1. anatase (titania), nickel at the titanium position, charge +2, spin 1, about C2 symmetry, nucleus: Ni with 6 O at 1.84 to 1.86 Å, part of the defect, 1.84 Å from the atom with the most spin: HSE06 (remark: transition-metal guests' couplings missed their lab check; a lower, rearranged state exists) ⁶¹Ni principal hyperfine coupling constant of smallest magnitude 13.6 MHz, principal component of A(⁶¹Ni) with the second-largest absolute value 15.9 MHz, ⁶¹Ni A-tensor principal value of greatest magnitude 24.8 MHz, core-polarization component of the isotropic ⁶¹Ni HFCC 0.07 MHz